- Sc₃IrAl₃Si₂ [P6̄2m, hexagonal]: PBEsol shear elastic modulus 87 GPa, Young's modulus 210 GPa
- SmBiTe₃ [R3m, rhombohedral]: r²SCAN+D4 shear elastic modulus 17 GPa, Young's modulus 43 GPa
- marcasite-type nickel diantimonide: r2SCAN shear elastic modulus 49 GPa, Young's modulus 125 GPa
- AgMg₂F₅ [Cmcm, orthorhombic]: r2SCAN shear elastic modulus 12 GPa, Young's modulus 34 GPa
- CoIn [P4/nmm]: PBEsol shear elastic modulus 18 GPa, Young's modulus 50 GPa
- RbCr3O8 [C2/m]: r²SCAN+U shear elastic modulus 20 GPa, Young's modulus 50 GPa
- Y₂Ge [Cmcm, orthorhombic]: r²SCAN+rVV10 shear elastic modulus 38 GPa, Young's modulus 95 GPa
- ScIn₃S₆ [I4₁/amd, tetragonal]: r²SCAN+rVV10 shear elastic modulus 23 GPa, Young's modulus 61 GPa
- TiVGaC [P3̄m1, trigonal]: r2SCAN shear elastic modulus 129 GPa, Young's modulus 309 GPa
- LiAsF₆·H₂O [Imma, orthorhombic]: r²SCAN+rVV10 shear elastic modulus 21 GPa, Young's modulus 51 GPa
- BaTa2O6 [Pbam]: r2SCAN shear elastic modulus 70 GPa, Young's modulus 180 GPa
- NbNi2Te3 [P21/m]: r²SCAN+rVV10 shear elastic modulus 20 GPa, Young's modulus 51 GPa
- SrPdIn [Pnma, orthorhombic]: r2SCAN shear elastic modulus 24 GPa, Young's modulus 62 GPa
- Li₅Ti₈O₁₆ [P1, triclinic]: r²SCAN+rVV10 shear elastic modulus 102 GPa, Young's modulus 254 GPa
- CrRh₃ [P6̄m2, hexagonal]: r2SCAN shear elastic modulus 109 GPa, Young's modulus 282 GPa
- BaSi2-type strontium digermanide: r2SCAN shear elastic modulus 22 GPa, Young's modulus 55 GPa